Calculated properties

Calculations on Tl displaced from its lattice site in GaAs with VASP (LDA) yield a displacement threshold of 12.0 eV, a least electron energy that displaces of 673 keV, a barrier against return of 0.239 eV and a pair's relaxation volume of -3.30 Å³.